Simulation summary

Crystal, Space group, System, Method, Remark, Result
Ta3N5, Cmcm, interstitial As, HSE06, a lower state may be missing; this method missed its lab check, (+1/+3) charge transition level above the VBM 1.76 eV; (+1/+3) charge transition level below the CBM 0.51 eV; (−1/+1) charge transition level above the VBM 2.14 eV; (−1/+1) charge transition level below the CBM 0.13 eV
amorphous In-Ga-Zn-O (In:Ga:Zn = 1:4:1), -, "O atom (bonded to 3 Ga at 1.83 to 1.96 Å), defect-free quenched configuration #2", HSE06 on r²SCAN geometries, such values missed their lab check; a learned potential made the glass, ¹⁷O QCC (C_Q) 5.32 MHz
Mn solute at the Σ13 (510)/[001] symmetrical tilt grain boundary of fcc Cu, -, Γ = 1/0.98 atoms/nm², RPBE, the same calculation in r2SCAN missed its lab check, "lowest segregation energy, referenced to a substitutional site in bulk Cu (negative values favour segregation) -0.39 eV"
AlN, P63mc, "ordered alloy with Ga on 1 of 2 Al sites, wurtzite structure, neutral AlGaN2 cell of symmetry P3m1, Ga fills whole (0001) planes, in tension along [0001], other stresses relaxed", PBEsol, -, σ_true at 15% tensile strain 37.0 GPa; σ_true at 16.2% tensile strain 36.6 GPa; σ_true at 17.5% tensile strain 35.2 GPa
the aqueous cleavage of the Si-Si bond of Si(SiH3)(OH)2-SiH3 (a cluster model of silicon) by NH2O⁻, -, "3 further explicit waters, etchant at 1 mol/L, associative path", ωB97M-V/C-PCM//B3LYP-D4, this method missed its lab check, "Gibbs free energy of association of the separated reactants into the reactant complex at 25 °C -36.1 kJ/mol; Gibbs free energy of the first transition state (Si-O bond formation) relative to the separated reactants at 25 °C 3.4 kJ/mol; G(first intermediate, adduct) − G(separated reactants) at 25 °C -13.4 kJ/mol; Gibbs free energy of TS2 (Si–Si bond cleavage) relative to the separated reactants at 25 °C -15.9 kJ/mol; relative Gibbs energy ΔG of INT2 (bond cleaved, incoming group bound to the central atom, 25 °C, separated reactants as zero) -34.0 kJ/mol; Gibbs energy ΔG of transition state 3 (hydrogen transfer step) with respect to infinitely separated reactants at 25 °C -27.8 kJ/mol"
"CF2 adsorbed on bare cubic TaN(100), distorted", -, "coverage 0.65 per nm², intact", rev-vdW-DF2, "the thin slab distorts; the surface is metastable, as it has a lower form; at best metastable, as a reacted form is lower in r2SCAN+rVV10", "shortest interfacial C-Ta bond, adsorbate C to substrate Ta 2.27 Å"
"InGaZnO4 (amorphous, quench rate = 270 K/ps)", -, "O atom (bonded to 1 In, 1 Ga and 1 Zn; to 1 In, 1 Ga and 2 Zn without the defect; 2.88 Å from the defect) at interstitial H (charge -1; as H on metal; nearest metals Zn at 1.7 Å, Zn at 1.7 Å, Zn at 2.4 Å, Zn at 2.5 Å and Zn at 3.0 Å)", LAK on r²SCAN geometries, such values missed their lab check; a learned potential made the glass; usually not the lowest form at this charge, ¹⁷O QCC (C_Q) -4.22 MHz
an isolated pair of neutral Cl and Hf atoms, -, "lowest electronic state found, spin-unrestricted", scalar-relativistic LDA, unlike r2SCAN's, net number of unpaired spins at a separation of 1.2 Å 1
amorphous oxide of In and Ga in the atomic ratio 1:5, -, "In atom (neighbours O at 2.11, 2.12, 2.15, 2.20 and 2.58 Å; nearest metal Ga at 2.93 Å; 2.09 Å from the defect) at an O vacancy holding one H (charge 0; as H on metal; the missing O was bonded to 1 In and 2 Ga; nearest metals Ga at 1.9 Å, In at 2.1 Å, Ga at 2.1 Å, Ga at 3.1 Å and Ga at 3.6 Å)", LAK on r²SCAN geometries, not checked against measurements; a learned potential made the glass; the isotropic part lacks core polarization; this form is never the stable one in HSE06, isotropic part of the ¹¹⁵In hyperfine tensor 1522 MHz; principal ¹¹⁵In hyperfine coupling constant of least magnitude 1468 MHz; intermediate-magnitude principal value of the ¹¹⁵In hyperfine tensor 1474 MHz; largest-magnitude principal value of the ¹¹⁵In hyperfine tensor 1624 MHz
bare Ru(0001), -, "reaction MoO2Cl2 → MoO2Cl* + Cl* at a full inhibitor layer of ethanol (bound by EtOH → C2H5O* + ½ H2; 5.7 per nm²), less one molecule per cell,, 1.57 nm² cell", r²SCAN+rVV10, "not checked against measurements; the inhibitors move aside, over an unknown barrier; the top may be a constrained point on the way into the layer", ΔETS (vs. separated reactants) -0.48 eV
α-quartz SiO2, P3221, "Au on Si's site, net spin 0 μB at charge -1 and 1 μB at charge -2", HISS, a lower electronic state was found; such values missed their lab check, energy released on relaxing charge state -1 from the equilibrium geometry of charge state -2 to its own 2.31 eV; energy released on relaxing charge state -2 from the equilibrium geometry of charge state -1 to its own 2.37 eV
"a-Si2N2O (NH2: 1.7 nm⁻², OH: 3.4 nm⁻², NH: 3.4 nm⁻²)", -, "reaction O-H* + Si3H8 → O-SiH(SiH3)2* + H2, slab cell with a surface area of 1.18 nm²", r²SCAN+rVV10, this method missed its lab check on barriers; its edge-sharing tetrahedra may be unusually reactive; one patch of a glass that a learned potential made; the slab has a lower form, energy barrier with respect to the adsorbed state 1.47 eV; ΔETS (vs. separated reactants) 0.89 eV